Simulation summary

Q: What does HSE06 on r²SCAN geometries give for an O atom (bonded to 1 Ga and 3 Zn at 1.83 to 2.25 Å) in a-In–Ga–Zn–O with cation ratio In:Ga:Zn = 1:3:6 (no defects, quench #1) (remark: such values missed their lab check; a learned potential made the glass)?
A: The nuclear quadrupole coupling constant C_Q of ¹⁷O is 2.80 MHz.